Calculated properties

With DFT-r2SCAN, we obtain for the scandium zirconium niobium nitride Sc₃Zr₂NbN₆ (C2/m, No. 12) a ρλ figure of merit along the worst transport axis of 14.8 ×10⁻¹⁶ Ω m².

Calculations on Sr₃Mg₂Au₄Ga₂ intermetallic (P3̄m1, No. 164) with DFT-r2SCAN yield a ρλ figure of merit along the worst transport axis of 22.5 ×10⁻¹⁶ Ω m².